Task: estimate the G₀W₀@r2SCAN + r2SCAN relaxation energies result for the silicon interstitial in rutile MgF2 (space group No. 136) (remark: a lower state may be missing; an unsure finite-size correction; the host's gap may be too narrow; the guest may have taken a host atom's site; not converged with the cell's size; not checked against measurements).
Answer: trap level E_t − E_v (4+/2+) 6.27 eV and trap level E_t − E_v (2+/+) 8.74 eV

Task: estimate the G₀W₀@r2SCAN + r2SCAN+rVV10 relaxation energies result for selenium incorporated on the nitrogen sublattice in h-BN (remark: the host's gap may be too narrow; not converged with the cell's size; not checked against measurements).
Answer: trap level E_t − E_v (+/0) 4.23 eV and trap level E_t − E_v (0/-) 4.64 eV

Task: estimate the rev-vdW-DF2 result for Ta on Mo's site in free-standing monolayer 2H-MoS2 (remark: such values missed their lab check).
Answer: trap level E_t − E_v (+/0) -0.27 eV, trap depth E_c − E_t (+/0) 2.00 eV, (+1/0) charge transition level relative to the vacuum level -6.43 eV, trap level E_t − E_v (0/-) 0.50 eV, trap depth E_c − E_t (0/-) 1.23 eV and (0/-1) charge transition level relative to the vacuum level -5.66 eV

Q: What does r2SCAN+rVV10 give for substrate-free 1L-InSe with one adsorbed N atom (remark: the same atoms are lower as another defect; such values missed their lab check)?
A: The trap level E_t − E_v (+/0) is 0.21 eV, the trap depth E_c − E_t (+/0) is 1.86 eV, the (+1/0) charge transition level relative to the vacuum level is -6.06 eV, the trap level E_t − E_v (0/-) is 1.90 eV, the trap depth E_c − E_t (0/-) is 0.17 eV and the (0/-1) charge transition level relative to the vacuum level is -4.37 eV.

Task: estimate the r2SCAN with HSE06 band edges result for zirconium incorporated on the aluminum sublattice in Al7ScN8 (space group No. 8) (ordered-alloy cell, site 2a, N coordination number 4, mean interatomic distance to these N atoms 1.91 Å) (remark: less sure for a partly filled d or f shell; the host's gap may be too narrow; this method missed its lab check).
Answer: trap level E_t − E_v (+/0) 4.31 eV, trap depth E_c − E_t (+/0) 1.03 eV, trap level E_t − E_v (0/-) 4.83 eV and trap depth E_c − E_t (0/-) 0.52 eV

Task: estimate the rev-vdW-DF2 result for substitutional Co on the Mo site in freestanding 2H-MoTe2 monolayer (remark: such values missed their lab check).
Answer: trap level E_t − E_v (2+/+) -0.48 eV, trap depth E_c − E_t (2+/+) 1.59 eV, (+2/+1) charge transition level relative to the vacuum level -5.56 eV, trap level E_t − E_v (+/0) 0.29 eV, trap depth E_c − E_t (+/0) 0.81 eV and (+1/0) charge transition level relative to the vacuum level -4.79 eV

Task: estimate the HISS result for a substitutional gold impurity next to a substitutional aluminum impurity in Si-I (μ_tot(q = +1) = 1 μB, μ_tot(q = 0) = 2 μB) (remark: the spin is unsure; this method missed its lab check).
Answer: trap level E_t − E_v (+/0) 0.19 eV and trap depth E_c − E_t (+/0) 1.23 eV

Task: estimate the rev-vdW-DF2 result for selenium atom replacing platinum in a free-standing 1T-PtSe2 monolayer (remark: such values missed their lab check).
Answer: trap level E_t − E_v (+/0) -0.10 eV, trap depth E_c − E_t (+/0) 1.40 eV and (+1/0) charge transition level relative to the vacuum level -5.96 eV

Q: What does r2SCAN+rVV10 on r2SCAN geometries give for In interstitial in a-SiOCN with 11% H (mean over the most stable site of each cell) (remark: not checked against measurements; the glass is a bond-switching model; charge or spin leaves the guest in some cells; inside a band)?
A: The trap level E_t − E_v (3+/2+) is -0.92 eV and the trap level E_t − E_v (2+/+) is -0.49 eV.

Task: estimate the r2SCAN result for technetium incorporated on the gallium sublattice in wurtzite GaN (energetically preferred configuration in each charge state) (remark: not checked against measurements).
Answer: trap level E_t − E_v (2+/+) 1.17 eV, pressure coefficient of the (+2/+1) charge transition level with respect to the valence band edge -9 meV/GPa and pressure coefficient of E_C − ε(+2/+1) 44 meV/GPa

Experiment gives SiC (4H, P63mc) a defect level below the conduction band of 54 meV, or 0.054 eV (for P, donor) and a defect level below the conduction band of 54 meV (for P, donor, shallower of two levels).
Q: What does r2SCAN with HSE06 band edges + a hydrogenic model with r2SCAN's band mass give for phosphorus incorporated on the carbon sublattice in 4H-SiC (Wyckoff 2a site, 4-fold coordinated by Si, mean neighbour distance 1.89 Å) (remark: the host's gap may be too narrow; this method missed its lab check)?
A: The trap level E_t − E_v (+/0) is 3.09 eV and the trap depth E_c − E_t (+/0) is 0.05 eV.

Task: estimate the r2SCAN result for a vacant oxygen site in ferroelectric orthorhombic HfO2 (energetically preferred configuration in each charge state) (remark: its two charges lie on unlike sites or axes; not checked against measurements).
Answer: trap level E_t − E_v (2+/+) 2.93 eV, pressure coefficient of the (+2/+1) charge transition level with respect to the valence band edge -9 meV/GPa and pressure coefficient of E_C − ε(+2/+1) 20 meV/GPa